Calculated properties

At the PBEsol level, Sc3CoZn2 in P4/mmm shows an a-axis lattice constant of 3.193 Å, a unit-cell parameter c of 9.914 Å, a mass per unit volume of 5.332 g/cm^3, a mean nearest-neighbor separation of 2.770 Å and a shortest nearest-neighbor distance of 2.702 Å.